Cl solute at the Σ3 (111)[1-10] STGB in fcc Cu, solute coverage of one atom per 0.66 nm²; r2SCAN meta-GGA (remark: this method missed its lab check); segregation energy from a substitutional site in bulk Cu (negative if bound) (most stable site) 0.01 eV